* CuCoO$_{2}$ delafossite, temperature: 300, mass of: Cu, mass: 6.9: Boltzmann equation in r²SCAN+U+rVV10, with Cu's mass set to 6.9 mean lattice thermal conductivity at 300 K by the Boltzmann equation in r2SCAN+U, with one element's mass changed 127.81 W/(m K), lattice thermal conductivity in its best direction at 300 K by the Boltzmann equation in r2SCAN+U, with one element's mass changed 137.39 W/(m K), lattice thermal conductivity in its worst direction at 300 K by the Boltzmann equation in r2SCAN+U, with one element's mass changed 108.65 W/(m K), ratio of the best direction's lattice thermal conductivity to the worst's at 300 K by the Boltzmann equation in r2SCAN+U, with one element's mass changed 1.26, mean lattice thermal conductivity with one isotope of each element at 300 K by the Boltzmann equation in r2SCAN+U, with one element's mass changed 128.19 W/(m K), mean width of the phonons, as a share of their frequency, at 300 K by the Boltzmann equation in r2SCAN+U, with one element's mass changed 0.70 %